DFT results

HSE06 run on AgAu2In (Cmc2_1, orthorhombic) (remark: without LO-TO splitting) finished: highest zone-center phonon = 152 cm⁻¹
r2SCAN run on ZrV6Mn2 (C2/m, monoclinic) finished: volume = 13.5 Å³ per atom